Computed values

Si on In's site next to a vacancy of In in zinc-blende InP in F-43m (charge -1, spin 1/2, about C1 symmetry) was studied in r²SCAN on HSE06 geometries, where its combined contribution of all indium atoms to the net spin magnetisation equals 0.04 electrons, its combined contribution of all phosphorus atoms to the net spin magnetisation equals 0.96 electrons and its combined contribution of all silicon atoms to the net spin magnetisation equals 0.00 electrons.
Indium-site vanadium in c-In2O3 (0 charge state, total spin 1, In site with 6 bonds to O averaging 2.19 Å, approximate point group C2) was studied in DD-PBE0 on HSE06 geometries, where its combined contribution of all indium atoms to the net spin magnetisation equals 0.03 electrons, its combined contribution of all oxygen atoms to the net spin magnetisation equals 0.08 electrons and its combined contribution of all vanadium atoms to the net spin magnetisation equals 1.89 electrons.